First-principles data

theta-Al2O3 (C2/m), N on O's site next to a vacancy of Al, charge -2, spin 1, on the Al site with 4 O at a mean 1.77 Å and the O site with 3 Al at a mean 1.83 Å, about Cs symmetry, nucleus: Al with 5 O at 1.84 to 2.09 Å and 1 N at 1.93 Å, 1.93 Å from the atom with the most spin, mean of 2 alike by DFT-HSE06 -> aluminum-27 nuclear quadrupole coupling eQV_zz/h -4.17 MHz, electric field gradient asymmetry parameter 0.84, spin density integrated over the atom's Voronoi cell 0.008 electrons, s-projected spin magnetization within the atom's PAW sphere -0.002 electrons, d-orbital spin population in the atom's PAW sphere 0.005 electrons
wurtzite AlN (P63mc), Li on Al's site next to Ti on Al's site, charge +1, spin 1, about C1 symmetry, nucleus: Al with 4 N at 1.87 to 1.90 Å, 3.18 Å from the atom with the most spin by DD-PBE0 on HSE06 geometries (remark: the ground state is unsure) -> aluminum-27 nuclear quadrupole coupling eQV_zz/h 4.49 MHz, spin density integrated over the atom's Voronoi cell -0.001 electrons